When tetragonal Fe7Pt2Ni5 (P4/mmm) is calculated with TASK, the net moment is 1.81 μB/atom.

When monoclinic Sn2TiS4Se2 (C2/m) is calculated with rVV10, the calculated band gap is 0.00 eV.

We ran DFT-r2SCAN on Zn2PbSe4 (I-4) and found that its volume is 26.4 Å³/atom.

We ran BEEF-vdW on trigonal TiW3Si2C6 (P3m1) and found that its calculated band gap is 0.00 eV.